[r²SCAN] MgIrP (Pnma): interband ε2 (0.5 eV) = 25, interband ε2 (0.75 eV) = 15, interband ε2 (1 eV) = 16, interband ε2 (1.25 eV) = 19, interband ε2 (1.5 eV) = 20, interband ε2 (2 eV) = 14
[HSE06] Sr2(Se2O5)(SeO3) (P-1): calculated band gap = 4.94 eV
[r²SCAN] MgFe3B4 (Cmcm): field gradient Vzz (Mg) = 1.32 ×10²¹ V/m², field gradient's asymmetry (Mg) = 0.02, quadrupole coupling size (Mg) = 6.37 MHz, highest NQR line (Mg) = 1.91 MHz
[r²SCAN] Ca2Au3In4 (Pnma): resistivity times mean free path along worst axis = 31.5 ×10⁻¹⁶ Ω m²
[r²SCAN+rVV10] BaYAuTe3 (P2_1/m): shear modulus = 17.7 GPa, Young's modulus = 45.9 GPa, Poisson ratio = 0.30, density = 6.81 g/cm³, hydrostatic bulk modulus = 37.0 GPa, universal anisotropy index = 1.4
[HSE06] CeUO4 (R-3m): calculated band gap = 1.58 eV
[r²SCAN] Ca2Mg3Pt2Sn (Cm): absorption of a small sphere in water (400 to 700 nm) = 25 μm²/μm³, absorption of a small sphere in water (700 to 1350 nm) = 5.8 μm²/μm³
[r²SCAN+rVV10] CsYPuI6 (P312): magnetisation = 0.16 T